First-principles data

Crystal & System & Theory & Remark & Initial-state O 1s binding-energy shift (relative to its element's mean in the defect-free film) [eV] \\
\hline
amorphous InGaZnO4 & O atom (neighbours Zn at 1.95 Å (which has 6 O), Ga at 1.95 Å (6 O), Zn at 2.00 Å (5 O), In at 2.17 Å (7 O)), defect-free, quenched sample 7 & r2SCAN & not checked against measurements; a learned potential made the glass & -0.78 \\